Computed values

a film of a-Be2Pr2O5 on GaN was studied in r2SCAN with hybrid band edges (remark: a learned potential made the glass; 4f levels left out), where its valence band discontinuity (barrier for holes) equals 1.015 eV.